[DFT (r2SCAN)] Mg2Pb3Se3S2 (space group Imm2), uniaxial strain ∥ [100]: +1.5%: hole eff. mass (directional harmonic avg.) = 0.300 m0, total energy per atom referenced to zero strain = 1.335 meV/atom, uniaxial stress (+ tensile, − compressive) = 1.161 GPa
[r2SCAN0] C7H4BrNO (space group P21), at 4 GPa: calculated band-gap energy = 4.15 eV